{"formula": "Ga1 Mg1 Ni2", "sg": "P4/mmm, #123", "xc": "HSE06 hybrid DFT", "calculated band gap [eV]": 0.0}
{"formula": "Rh2ZnIn5", "sg": "P42/m", "case": "(001) surface, 10.7 Å film", "xc": "vdW-DF3-opt2", "calculated band gap [eV]": 0.0}
{"formula": "BaPt2CuGa4", "sg": "R-3m", "case": "(10-10) surface, 4.9 Å film", "xc": "r2SCAN meta-GGA", "calculated band gap [eV]": 0.0}
{"formula": "O7 Sb2 Si2", "sg": "C2/m, #12", "xc": "r2SCAN meta-GGA", "calculated band gap [eV]": 2.5}
{"formula": "Al2 Mo1 Ti3(11-20) surface", "sg": "P-3m1, #164", "case": "d_slab = 8.9 Å", "xc": "HSE06 hybrid DFT", "calculated band gap [eV]": 0.0}
{"formula": "Bi3 Sb2 Te2", "sg": "C2/m, #12", "xc": "r2SCAN meta-GGA", "calculated band gap [eV]": 0.0}
{"formula": "Pd1 Ru1 Zr2", "sg": "P4/mmm, #123", "xc": "HSE06 hybrid DFT", "calculated band gap [eV]": 0.0}
{"formula": "As1 Ga1 In1 P1(010) surface", "sg": "Pmm2, #25", "case": "d_slab = 10.2 Å", "xc": "HSE06 hybrid DFT", "calculated band gap [eV]": 1.3}
{"formula": "Ir1 La1(10-10) surface", "sg": "P63/mmc, #194", "case": "d_slab = 11.5 Å", "xc": "HSE06 hybrid DFT", "calculated band gap [eV]": 0.0}
{"formula": "GeTe2", "sg": "C2/c", "case": "(001) surface, 14.4 Å film", "xc": "HSE06 hybrid DFT", "calculated band gap [eV]": 1.1, "experiment": "GeTe2 (phase not stated): optical gap = 0.82 eV (film, annealed at 100 °C, partly crystallised, Tauc plot)"}
{"formula": "Ag1 Co3 Ni2(11-20) surface", "sg": "P-6m2, #187", "case": "d_slab = 6.4 Å", "xc": "HISS", "calculated band gap [eV]": 0.0}
{"formula": "Au1 F2", "sg": "Cmce, #64", "case": "2D sheet, 4-layer", "xc": "SOGGA", "calculated band gap [eV]": 0.0}
{"formula": "Sc4WRu5", "sg": "P4/mmm", "case": "(110) surface, 6.6 Å film", "xc": "HISS", "calculated band gap [eV]": 0.0}
{"formula": "Al4 Co1 Ni4 Ti1(010) surface", "sg": "Cm, #8", "case": "d_slab = 6.1 Å", "xc": "GGA-PBEsol", "calculated band gap [eV]": 0.0}
{"formula": "Ni1 Ru4 V3(100) surface", "sg": "I4/mmm, #139", "case": "d_slab = 4.2 Å", "xc": "HSE06 hybrid DFT", "calculated band gap [eV]": 0.0}
{"formula": "Zr2ZnSi", "sg": "Amm2", "case": "(010) surface, 7.6 Å film", "xc": "r2SCAN meta-GGA", "calculated band gap [eV]": 0.0}
{"formula": "Al2 Cu1 Ru1", "sg": "Fm-3m, #225", "xc": "DFT-LDA", "calculated band gap [eV]": 0.0}
{"formula": "Hf1 Ni2 Si2 Ti1", "sg": "Amm2, #38", "xc": "HSE06 hybrid DFT", "calculated band gap [eV]": 0.0}
{"formula": "In1 S2 Sc1", "sg": "P63/mmc, #194", "xc": "HSE06 hybrid DFT", "calculated band gap [eV]": 0.9}
{"formula": "Al1 Ga1 Rh1 Ru1 Ta2", "sg": "Amm2, #38", "xc": "HSE06 hybrid DFT", "calculated band gap [eV]": 0.0}
{"formula": "Co1 P1 Te1", "sg": "Pmn21, #31", "xc": "GGA-PBEsol", "calculated band gap [eV]": 0.0}
{"formula": "Ag1 Au1 In1 Y1", "case": "(110) surface slab, roughly 10 Å in thickness, outermost Ag sites occupied by Pd", "xc": "HSE06 hybrid DFT", "calculated band gap [eV]": 0.0}
{"formula": "Zr2TaGe6", "sg": "C222", "xc": "optB86b-vdW", "calculated band gap [eV]": 0.0}
{"formula": "MnP-type MoAs", "xc": "HSE06 hybrid DFT", "calculated band gap [eV]": 0.0}
{"formula": "Cu1 Nb2(101) surface", "sg": "I4/mcm, #140", "case": "d_slab = 9.5 Å", "xc": "HSE06 hybrid DFT", "calculated band gap [eV]": 0.0}
{"formula": "TiSn2S2Te2Se2", "sg": "C2/m", "xc": "HSE06+D3(BJ)", "calculated band gap [eV]": 0.0}
{"formula": "In2Sn5", "sg": "Immm", "case": "(010) surface, 11.2 Å film", "xc": "DFT-LDA", "calculated band gap [eV]": 0.0}
{"formula": "Ag3 Al1 Zn3", "sg": "P63/m, #176", "xc": "r²SCAN+SOC", "calculated band gap [eV]": 0.0}
{"formula": "zinc-blende CdSe(110) surface", "case": "d_slab = 8.6 Å", "xc": "PBE0@PBE", "calculated band gap [eV]": 2.8, "experiment": "bulk CdSe (sphalerite, F-43m): band gap = 1.7 eV (300 K, direct)"}
{"formula": "S3 Sc1", "sg": "P21/m, #11", "xc": "DFT-LDA", "calculated band gap [eV]": 0.0}
{"formula": "Ta3WMo2", "case": "(100) film, about 9 Å thick (on the ordered crystal's own axes), with Cr for the outermost Mo", "xc": "HSE06 hybrid DFT", "calculated band gap [eV]": 0.0}
{"formula": "Cd1 Mg2 O4 Zn1", "sg": "P3m1, #156", "xc": "r2SCAN meta-GGA", "calculated band gap [eV]": 1.3}